When the (10-10) surface of Fe3 Lu1 Sc1 V1 (P6₃mc) is calculated with r2SCAN, the surface energy is 1.91 J/m^2.

When the (11-2) surface of AsSeS (C2/m) is calculated with r²SCAN+rVV10, the surface energy is 0.13 J/m^2.

When the (031) surface of Ga1 O12 Sb1 Ti4 (P2₁2₁2) is calculated with r2SCAN, the surface energy is 1.20 J/m^2.

When the (10-14) surface of In1 Ni2 O6 Ru1 (R3) is calculated with r²SCAN+U (remark: may be polar), the surface energy is 1.39 J/m^2.

We ran r2SCAN on the (11-20) surface of FeNi3Ge4 (R3) and found that its surface energy is 0.78 J/m^2.

We ran r²SCAN+rVV10 on the (20-1) surface of Te4 V5 (C2/m) and found that its surface energy is 0.42 J/m^2.

When the (011) surface of F5 K3 O1 Sn1 (P2₁) is calculated with r2SCAN, the surface energy is 0.34 J/m^2.

When the (10-13) surface of Al1 Mg3 Mo6 N12 Ni1 (P312) is calculated with r2SCAN, the surface energy is 2.43 J/m^2.

When the (001) surface of Ca5 N4 Pm7 Sn2 Tl2 (P2/m) is calculated with r2SCAN, the surface energy is 0.97 J/m^2.

When the (510) surface of La5Cr5O14 (C2/c) is calculated with r²SCAN+U, the surface energy is 1.43 J/m^2.

When the (0001) surface of LiLaSe2 (R-3m) is calculated with r2SCAN (remark: may be polar), the surface energy is 0.86 J/m^2.

We ran PBEsol on the (001) surface of C2 Co2 La1 Sc1 (P-4m2) (spin-paired calculation) and found that its surface energy is 1.56 J/m^2.

When the (112) surface of As1 N2 Na1 (I-42d) is calculated with r2SCAN (remark: may be polar), the surface energy is 1.88 J/m^2.

When the (110) surface of MoF₃ (molybdenum trifluoride) (Cmcm) is calculated with r²SCAN+U (remark: may be polar), the surface energy is 1.12 J/m^2.

When the (031) surface of Cu2 F6 K1 (Ima2) is calculated with r²SCAN+rVV10 (remark: perhaps lowered by a distortion), the surface energy is 0.60 J/m^2.

We ran PBEsol on the (010) surface of Mn2Fe2AlB4 (Immm) and found that its surface energy is 2.43 J/m^2.